Simulation summary

According to r2SCAN, heavily gallium-doped 3C-SiC (F-43m) with 0.926% silicon-site substitution (4.5×10²⁰ cm⁻³) (periodically repeated neutral dopants, lattice constants fixed at the undoped r2SCAN values, no SOC) (remark: not checked against measurements) has a shift on doping of the lowest level into which the valence band edge splits of -0.210 eV, a spectral weight of the lowest level into which the valence band edge splits of 15 %, a shift on doping of the second-lowest level into which the valence band edge splits of 0.070 eV and a spectral weight of the second-lowest level into which the valence band edge splits of 84 %.
At the HSE06 on r2SCAN geometries level, Sb-doped 4H-SiC (P6₃mc, 1.56% of C sites substituted, 7.6×10²⁰ cm⁻³) (periodic neutral impurity centers of 3m symmetry, hexagonal site with a first shell of 4 Si, pristine r2SCAN lattice vectors, non-SOC calculation) (remark: not checked against measurements; another form is close in energy, and other methods may prefer it; the valence band edge is ill-defined) shows a shift on doping of the lowest level into which the valence band edge splits of -0.205 eV, a spectral weight of the lowest level into which the valence band edge splits of 53 %, a shift on doping of the second-lowest level into which the valence band edge splits of 0.340 eV and a spectral weight of the second-lowest level into which the valence band edge splits of 43 %.